Calculated properties

LaRh5Si2 (Immm) | DFT (r2SCAN) | imaginary dielectric function ε_2 (interband only) at 0.5 eV: 62 | imaginary dielectric function ε_2 (interband only) at 0.75 eV: 53 | imaginary dielectric function ε_2 (interband only) at 1 eV: 55 | imaginary dielectric function ε_2 (interband only) at 1.25 eV: 41 | imaginary dielectric function ε_2 (interband only) at 1.5 eV: 29 | imaginary dielectric function ε_2 (interband only) at 2 eV: 21
tetragonal WGe2 (I4/mmm) | DFT (r2SCAN) | imaginary dielectric function ε_2 (interband only) at 3 eV: 42 | imaginary dielectric function ε_2 (interband only) at 5 eV: 16
orthorhombic Ca2Pd3Al5 (Ibam) | DFT (r2SCAN) | imaginary dielectric function ε_2 (interband only) at 3 eV: 8.5 | imaginary dielectric function ε_2 (interband only) at 5 eV: 6.3
Ti3Al5 (Pmmm) | DFT (r2SCAN) | imaginary dielectric function ε_2 (interband only) at 3 eV: 14 | imaginary dielectric function ε_2 (interband only) at 5 eV: 13
orthorhombic ScMg2Rh (Cmcm) | DFT (r2SCAN) | imaginary dielectric function ε_2 (interband only) at 0.5 eV: 83 | imaginary dielectric function ε_2 (interband only) at 0.75 eV: 46 | imaginary dielectric function ε_2 (interband only) at 1 eV: 25 | imaginary dielectric function ε_2 (interband only) at 1.25 eV: 20 | imaginary dielectric function ε_2 (interband only) at 1.5 eV: 17 | imaginary dielectric function ε_2 (interband only) at 2 eV: 13
hexagonal TaVGe (P-62m) | DFT (r2SCAN) | imaginary dielectric function ε_2 (interband only) at 0.5 eV: 46 | imaginary dielectric function ε_2 (interband only) at 0.75 eV: 36 | imaginary dielectric function ε_2 (interband only) at 1 eV: 30 | imaginary dielectric function ε_2 (interband only) at 1.25 eV: 27 | imaginary dielectric function ε_2 (interband only) at 1.5 eV: 32 | imaginary dielectric function ε_2 (interband only) at 2 eV: 28
orthorhombic Ca6Si2Sb (Immm) | DFT (r2SCAN) | imaginary dielectric function ε_2 (interband only) at 3 eV: 12 | imaginary dielectric function ε_2 (interband only) at 5 eV: 5.2
Zr2RhGe2 (P4/mbm) | DFT (r2SCAN) | imaginary dielectric function ε_2 (interband only) at 0.5 eV: 19 | imaginary dielectric function ε_2 (interband only) at 0.75 eV: 27 | imaginary dielectric function ε_2 (interband only) at 1 eV: 28 | imaginary dielectric function ε_2 (interband only) at 1.25 eV: 23 | imaginary dielectric function ε_2 (interband only) at 1.5 eV: 25 | imaginary dielectric function ε_2 (interband only) at 2 eV: 19
Cu6AgSn (P-6m2) | DFT (r2SCAN) | imaginary dielectric function ε_2 (interband only) at 0.5 eV: 78 | imaginary dielectric function ε_2 (interband only) at 0.75 eV: 55 | imaginary dielectric function ε_2 (interband only) at 1 eV: 57 | imaginary dielectric function ε_2 (interband only) at 1.25 eV: 38 | imaginary dielectric function ε_2 (interband only) at 1.5 eV: 19 | imaginary dielectric function ε_2 (interband only) at 2 eV: 8.6
BiSb2 (Cm) | r2SCAN+rVV10 | imaginary dielectric function ε_2 (interband only) at 0.5 eV: 102 | imaginary dielectric function ε_2 (interband only) at 0.75 eV: 73 | imaginary dielectric function ε_2 (interband only) at 1 eV: 66 | imaginary dielectric function ε_2 (interband only) at 1.25 eV: 63 | imaginary dielectric function ε_2 (interband only) at 1.5 eV: 56 | imaginary dielectric function ε_2 (interband only) at 2 eV: 50
rhombohedral ZnGa12Al6 (R-3) | DFT (r2SCAN) | imaginary dielectric function ε_2 (interband only) at 0.5 eV: 229 | imaginary dielectric function ε_2 (interband only) at 0.75 eV: 131 | imaginary dielectric function ε_2 (interband only) at 1 eV: 85 | imaginary dielectric function ε_2 (interband only) at 1.25 eV: 56 | imaginary dielectric function ε_2 (interband only) at 1.5 eV: 40 | imaginary dielectric function ε_2 (interband only) at 2 eV: 23
TiVAl2 (I4/mmm) | DFT (r2SCAN) | imaginary dielectric function ε_2 (interband only) at 3 eV: 14 | imaginary dielectric function ε_2 (interband only) at 5 eV: 7.8
rhombohedral Ti2FeIrSb2 (R3m) | DFT (r2SCAN) | imaginary dielectric function ε_2 (interband only) at 3 eV: 19 | imaginary dielectric function ε_2 (interband only) at 5 eV: 9.8
Ag7In4Ga (C2/m) | DFT (r2SCAN) | imaginary dielectric function ε_2 (interband only) at 3 eV: 8.9 | imaginary dielectric function ε_2 (interband only) at 5 eV: 2.7
cubic MnCoRuGa (F-43m) | DFT (r2SCAN) | imaginary dielectric function ε_2 (interband only) at 0.5 eV: 55 | imaginary dielectric function ε_2 (interband only) at 0.75 eV: 30 | imaginary dielectric function ε_2 (interband only) at 1 eV: 27 | imaginary dielectric function ε_2 (interband only) at 1.25 eV: 28 | imaginary dielectric function ε_2 (interband only) at 1.5 eV: 26 | imaginary dielectric function ε_2 (interband only) at 2 eV: 27
Rh2CuIn (Fm-3m) | DFT (r2SCAN) | imaginary dielectric function ε_2 (interband only) at 3 eV: 10 | imaginary dielectric function ε_2 (interband only) at 5 eV: 4.6
tetragonal La2Ni4AuAs3 (P-4m2) | DFT (r2SCAN) | imaginary dielectric function ε_2 (interband only) at 3 eV: 9.7 | imaginary dielectric function ε_2 (interband only) at 5 eV: 7.9
rhombohedral Mg4Pt3 (R-3m) | DFT (r2SCAN) | imaginary dielectric function ε_2 (interband only) at 3 eV: 8.2 | imaginary dielectric function ε_2 (interband only) at 5 eV: 4.4
trigonal HfNbCAs (P-3m1) | DFT (r2SCAN) | imaginary dielectric function ε_2 (interband only) at 0.5 eV: 53 | imaginary dielectric function ε_2 (interband only) at 0.75 eV: 53 | imaginary dielectric function ε_2 (interband only) at 1 eV: 41 | imaginary dielectric function ε_2 (interband only) at 1.25 eV: 32 | imaginary dielectric function ε_2 (interband only) at 1.5 eV: 25 | imaginary dielectric function ε_2 (interband only) at 2 eV: 19
YIr2AlB (Cmcm) | DFT (r2SCAN) | imaginary dielectric function ε_2 (interband only) at 3 eV: 12 | imaginary dielectric function ε_2 (interband only) at 5 eV: 7.6
cubic BaSrAgSn (F-43m) | DFT (r2SCAN) | imaginary dielectric function ε_2 (interband only) at 0.5 eV: 25 | imaginary dielectric function ε_2 (interband only) at 0.75 eV: 7.0 | imaginary dielectric function ε_2 (interband only) at 1 eV: 7.5 | imaginary dielectric function ε_2 (interband only) at 1.25 eV: 8.5 | imaginary dielectric function ε_2 (interband only) at 1.5 eV: 14 | imaginary dielectric function ε_2 (interband only) at 2 eV: 9.6
orthorhombic CaLaAuSi3 (Fmmm) | DFT (r2SCAN) | imaginary dielectric function ε_2 (interband only) at 0.5 eV: 19 | imaginary dielectric function ε_2 (interband only) at 0.75 eV: 17 | imaginary dielectric function ε_2 (interband only) at 1 eV: 11 | imaginary dielectric function ε_2 (interband only) at 1.25 eV: 13 | imaginary dielectric function ε_2 (interband only) at 1.5 eV: 15 | imaginary dielectric function ε_2 (interband only) at 2 eV: 17
tetragonal VRh6Pt (P4/mmm) | DFT (r2SCAN) | imaginary dielectric function ε_2 (interband only) at 0.5 eV: 155 | imaginary dielectric function ε_2 (interband only) at 0.75 eV: 102 | imaginary dielectric function ε_2 (interband only) at 1 eV: 83 | imaginary dielectric function ε_2 (interband only) at 1.25 eV: 66 | imaginary dielectric function ε_2 (interband only) at 1.5 eV: 66 | imaginary dielectric function ε_2 (interband only) at 2 eV: 42
Sc4CuGa3 (R-3m) | DFT (r2SCAN) | imaginary dielectric function ε_2 (interband only) at 3 eV: 15 | imaginary dielectric function ε_2 (interband only) at 5 eV: 8.9